DFT results

C11b niobium disilicide, +1% equibiaxial strain in (001) | PET-OMat-S (machine-learned potential) | lowest optical phonon at the zone centre (negative if imaginary) 226.2 cm⁻¹
orthorhombic AlGaAsSb in Pmm2, #25, -3% equibiaxial strain in (001) | GGA-PBEsol | lowest optical phonon at the zone centre (negative if imaginary) 58.98 cm⁻¹